Crystal; Case; Functional; Remark; Molar entropy of sublimation at T = 298 K and p = 1 bar [J/(mol K)]
solid In(acac)(Me)2; molecular crystal, space group P-1, 2 formula units per primitive cell; rev-vdW-DF2; "this method missed its lab check on differences between like compounds; probably too high, as the crystal has no thermal expansion or disorder"; 222
solid In(iPr-amd)3; molecular crystal, space group R3, 1 formula unit per primitive cell, an ordered model of a disordered crystal; rev-vdW-DF2; "this method missed its lab check on differences between like compounds; probably too high, as the crystal has no thermal expansion or disorder"; 258